{"compound": "Sr2HgGe", "space_group": "Fm-3m, no. 225", "method": "revTPSS", "remark": "doubtful", "optical constant k at λ = 589 nm": 3.785, "optical constant k at λ = 193 nm": 1.466}
{"compound": "MnFe4Pd2Ni", "space_group": "P4/mmm, no. 123", "method": "DFT (r2SCAN)", "remark": "doubtful: two programs disagree under PBEsol", "optical constant k at λ = 589 nm": 3.717, "optical constant k at λ = 193 nm": 1.749}
{"compound": "Ta4NbGa3", "space_group": "I4/mmm, no. 139", "method": "DFT (LDA)", "remark": "doubtful", "optical constant k at λ = 589 nm": 3.172}
{"compound": "Na2TaVS4", "space_group": "P-62m", "method": "DFT (r2SCAN)", "remark": "doubtful: two programs disagree under PBEsol", "optical constant k at λ = 589 nm": 2.073}
{"compound": "Ag2Bi2ZrO4Se2", "space_group": "I4/mmm, no. 139", "system": "+1.5% biaxial strain parallel to (001)", "method": "DFT-PBEsol", "remark": "doubtful", "optical constant k at λ = 589 nm": 0.890}
{"compound": "Lu3ScSb4", "space_group": "Pm-3m, no. 221", "system": "-1.5% uniaxial deformation along [111]", "method": "rMS-RPBEl", "remark": "doubtful", "optical constant k at λ = 589 nm": 2.120}
{"compound": "CrRuFeGa", "space_group": "F-43m", "system": "on the lattice of CrRuFeAl", "method": "DFT-PBEsol", "remark": "doubtful: two programs disagree under PBEsol", "optical constant k at λ = 589 nm": 4.796}
{"compound": "mercury(II) telluride (HgTe)", "space_group": "P63/mmc, no. 194", "method": "DFT-PBEsol", "remark": "doubtful", "optical constant k at λ = 589 nm": 1.690}
{"compound": "Cd2HgSSe2", "space_group": "P-3m1", "method": "DFT-PBEsol", "remark": "doubtful: two programs disagree under PBEsol", "optical constant k at λ = 589 nm": 0.779}
{"compound": "TiW2Mn", "space_group": "P4/nmm, no. 129", "system": "+2.4% biaxial strain parallel to (001)", "method": "DFT (r2SCAN)", "remark": "doubtful: two programs disagree under PBEsol", "optical constant k at λ = 589 nm": 3.487}
{"compound": "ordered ZnSe0.125Te0.875", "space_group": "Pmm2, no. 25", "system": "[100], [001] shear strain component = +1.2%", "method": "DFT-PBEsol", "remark": "doubtful", "optical constant k at λ = 589 nm": 0.253, "optical constant k at λ = 193 nm": 2.519}
{"compound": "ordered Ca2AlGeAs0.5P0.5", "space_group": "Pm, no. 6", "method": "r2SCANh", "remark": "doubtful", "optical constant k at λ = 589 nm": 0.437}
{"compound": "ordered In0.25Ga0.75P0.25Sb0.75", "space_group": "Amm2, no. 38", "system": "-3% biaxial strain parallel to (100)", "method": "DFT (r2SCAN)", "remark": "doubtful", "optical constant k at λ = 589 nm": 1.024}
{"compound": "W3ReO12", "space_group": "I4mm", "method": "EV93", "remark": "doubtful", "optical constant k at λ = 589 nm": 0.136}
{"compound": "ZrTa2Ti3Ge2Si", "space_group": "Amm2, no. 38", "method": "DFT (r2SCAN)", "remark": "doubtful: two programs disagree under PBEsol", "optical constant k at λ = 589 nm": 3.838}
{"compound": "W3CrO12", "space_group": "I4mm, no. 107", "system": "in the W3MoO12 lattice", "method": "DFT (r2SCAN)", "remark": "doubtful", "optical constant k at λ = 589 nm": 1.162}